DFT results

Compound, System, Method, Remark, Result
hexagonal La2O3, "defect pair of a nitrogen-for-oxygen substitution and a nitrogen-for-oxygen substitution (NO–NO), charge +3, spin 1/2, on the O site with 4 La at a mean 2.39 Å and the O site with 4 La at a mean 2.39 Å, about Ci symmetry, nucleus: La with 6 O at 2.34 to 2.64 Å and 1 N at 2.99 Å, 2.99 Å from the atom with the most spin, mean of 2 alike", PBEsol on HSE06 geometries, -, ∫(ρ↑ − ρ↓) dV over the atom's Voronoi cell 0.002 electrons
amorphous In-Ga-Zn oxide (In:Ga:Zn = 3:1:1), "In atom (neighbours O at 2.05, 2.09, 2.15 and 2.18 Å; H at 1.81 Å; nearest metal Zn at 3.08 Å; 1.81 Å from the defect) at interstitial H (charge -1; as H on metal; nearest metals In at 1.8 Å, In at 1.9 Å, In at 3.1 Å, In at 3.3 Å and Ga at 3.4 Å)", LAK on r2SCAN geometries, "such values missed their lab check, which had only other elements; a learned potential made the glass; usually not the lowest form at this charge; the sign means little, as η is near 1", ¹¹⁵In C_Q 148 MHz; quadrupolar asymmetry parameter ηQ 1